Crystal; Symmetry; Case; Theory; Remark; Result
BaSrAu3Al4As; Pmm2; -; LDA; -; DOS within ~0.2 eV of EF 0.485 states/eV per atom
SrH2F4; Fddd; in the CaH2F4 lattice; r2SCAN; doubtful; directionally averaged hole effective mass (harmonic mean) 5.513 mₑ
TaMo3Se8; P-6m2; -1.6% biaxial strain in the (0001) plane; rev-vdW-DF2; -; volume per atom 20 A^3/atom
BaVO3; Pm-3m; -; MACE-MPA-0 (machine-learned potential); -; volume per atom 13 A^3/atom
Pb2CaNP; P4/mmm; -; r2SCAN; -; volume per atom 23 A^3/atom
PbHfS3; R-3; -; vdW-DF2; -; calculated minimum direct energy gap 1.788 eV
Ti2MnFe; P4/mmm; P4/mmm order with 33% unlike pairs; PBEsol; -; "ρ 6.832 g/cm³; mean distance to the closest neighbouring atom 2.535 angstrom"
LuZrSi2; Amm2; on the lattice of YLuSi2; MS-B86bl; -; "DOS within ~0.2 eV of EF 0.467 states/eV per atom; average Fermi velocity 3.894 10⁵ m/s"
Cs2NaNbOH5; I4mm; -; r2SCAN; -; volume per atom 18 A^3/atom
Ta4Pd; I4/m; -; PBEsol; -; volume per atom 17 A^3/atom
PdRu6Sn4; P3m1; -; vdW-DF2; -; net magnetization 0.2 μ_B/atom
NbCu2CoAl2; Pmma; in the NbRu2CoAl2 lattice; r2SCAN+rVV10; -; net magnetization 0.1 μ_B/atom